{"formula": "B3-type AlN with In at 8.33% cation-site occupancy", "case": "zero stress, one Al44In4N48 special quasirandom structure (SQS)", "xc": "HSE06 on r²SCAN+rVV10 geometries", "remark": "not checked against measurements", "relative energy (wurtzite phase = 0) [meV per formula unit]": 53.6}
{"formula": "layered hexagonal phase of Al0.67Sc0.33N with an indium cation fraction of 2.08%, constrained to stay flat", "case": "zero stress, one Al31Sc16InN48 special quasirandom structure (SQS)", "xc": "HSE06 on r²SCAN+rVV10 geometries", "remark": "not checked against measurements", "relative energy (wurtzite phase = 0) [meV per formula unit]": 78.1}
{"formula": "rocksalt (RS) Al0.75Sc0.25N supercell with substitutional doping of 4.17 Be per 100 cations and 4.17 O per 100 anions", "case": "zero stress, one Al34Sc12Be2N46O2 special quasirandom structure (SQS)", "xc": "DFT (LDA)", "remark": "the same calculation in r2SCAN+rVV10 missed its lab check", "relative energy (wurtzite phase = 0) [meV per formula unit]": 70.4}
{"formula": "rock-salt Al0.67Sc0.33N doped with 8.33 at.% La (cation basis)", "case": "zero stress, one Al28Sc16La4N48 special quasirandom structure (SQS)", "xc": "HSE06 on r²SCAN+rVV10 geometries", "remark": "the same calculation in r2SCAN+rVV10 missed its lab check", "relative energy (wurtzite phase = 0) [meV per formula unit]": 233.5}
{"formula": "rock-salt AlN co-doped with 16.7 at.% Zn and 8.33 at.% Ta (cation basis)", "case": "zero stress, one Al36Zn8Ta4N48 special quasirandom structure (SQS)", "xc": "HSE06 on r²SCAN+rVV10 geometries", "remark": "the same calculation in r2SCAN+rVV10 missed its lab check", "relative energy (wurtzite phase = 0) [meV per formula unit]": 329.8}
{"formula": "layered hexagonal phase of Al0.67Sc0.33N with a lanthanum cation fraction of 16.7%, constrained to stay flat", "case": "zero stress, one Al24Sc16La8N48 special quasirandom structure (SQS)", "xc": "HSE06 on r²SCAN+rVV10 geometries", "remark": "not checked against measurements", "relative energy (wurtzite phase = 0) [meV per formula unit]": 147.0}
{"formula": "rock-salt Al0.75Sc0.25N co-doped with 2.08 at.% Zn and 2.08 at.% Si (cation basis)", "case": "zero stress, one Al34Sc12SiZnN48 special quasirandom structure (SQS)", "xc": "DFT (r2SCAN)", "remark": "the same calculation in r2SCAN+rVV10 missed its lab check", "relative energy (wurtzite phase = 0) [meV per formula unit]": 223.7}
{"formula": "sphalerite-structure AlN:(Ca,V) with 8.33 at.% Ca and 4.17 at.% V relative to all cations", "case": "zero stress, one Al42Ca4V2N48 special quasirandom structure (SQS)", "xc": "HSE06 on r²SCAN+rVV10 geometries", "remark": "not checked against measurements", "relative energy (wurtzite phase = 0) [meV per formula unit]": 109.4}
{"formula": "B3-type GaN with Sc at 16.7% cation-site occupancy", "case": "zero stress, one Ga40Sc8N48 special quasirandom structure (SQS)", "xc": "HSE06 on r²SCAN+rVV10 geometries", "remark": "not checked against measurements", "relative energy (wurtzite phase = 0) [meV per formula unit]": 39.5}
{"formula": "planar-constrained layered hexagonal phase of Al0.67Sc0.33N with 4.17% of the cations replaced by Ca and 4.17% of the anions by O", "case": "zero stress, one Al30Sc16Ca2N46O2 special quasirandom structure (SQS)", "xc": "r²SCAN+rVV10", "remark": "not checked against measurements", "relative energy (wurtzite phase = 0) [meV per formula unit]": 87.8}
{"formula": "layered hexagonal (held flat) AlN with Sc on 33.3% of the cation sites, with the dopants confined to every second basal plane", "case": "stress-free, Al32Sc16N48 cell", "xc": "DFT (LDA)", "remark": "not checked against measurements", "relative energy (wurtzite phase = 0) [meV per formula unit]": 55.2}
{"formula": "layered hexagonal (held flat) Al0.67Sc0.33N with Ca on 2.08% of the cation sites and O on 2.08% of the anion sites", "case": "stress-free, one quasi-random Al31Sc16CaN47O cell", "xc": "DFT (LDA)", "remark": "not checked against measurements", "relative energy (wurtzite phase = 0) [meV per formula unit]": 35.7}
{"formula": "B3-type Al0.67Sc0.33N with La at 4.17% cation-site occupancy", "case": "zero stress, one Al30Sc16La2N48 special quasirandom structure (SQS)", "xc": "r²SCAN+rVV10", "remark": "not checked against measurements", "relative energy (wurtzite phase = 0) [meV per formula unit]": 121.8}
{"formula": "rock salt Al0.67Sc0.33N with P on 8.33% of the anion sites", "case": "zero stress, one Al32Sc16P4N44 special quasirandom structure (SQS)", "xc": "DFT (r2SCAN)", "remark": "the same calculation in r2SCAN+rVV10 missed its lab check", "relative energy (wurtzite phase = 0) [meV per formula unit]": 259.4}
{"formula": "rock-salt GaN co-doped with 4.17 at.% Ca and 4.17 at.% Hf (cation basis)", "case": "zero stress, one Ga44Ca2Hf2N48 special quasirandom structure (SQS)", "xc": "r²SCAN+rVV10", "remark": "this method missed its lab check", "relative energy (wurtzite phase = 0) [meV per formula unit]": 736.8}
{"formula": "rock-salt AlN doped with 33.3 at.% Lu (cation basis)", "case": "zero stress, one Al32Lu16N48 special quasirandom structure (SQS)", "xc": "r²SCAN+rVV10", "remark": "this method missed its lab check", "relative energy (wurtzite phase = 0) [meV per formula unit]": 252.5}
{"formula": "rock salt GaN with Zr on 18.8% of the cation sites and compensating vacancies on 6.25% of the cation sites", "case": "stress-free, one quasi-random Ga36Zr9N48 cell", "xc": "DFT (LDA)", "remark": "the same calculation in r2SCAN+rVV10 missed its lab check", "relative energy (wurtzite phase = 0) [meV per formula unit]": 404.8}
{"formula": "layered hexagonal (held flat) AlN with B on 16.7% of the cation sites, with the dopants filling whole columns along c", "case": "stress-free, Al40B8N48 cell", "xc": "HSE06 on r²SCAN+rVV10 geometries", "remark": "not checked against measurements", "relative energy (wurtzite phase = 0) [meV per formula unit]": 395.2}
{"formula": "rock-salt AlN doped with 4.17 at.% La (cation basis)", "case": "zero stress, one Al46La2N48 special quasirandom structure (SQS)", "xc": "DFT (LDA)", "remark": "the same calculation in r2SCAN+rVV10 missed its lab check", "relative energy (wurtzite phase = 0) [meV per formula unit]": 313.5}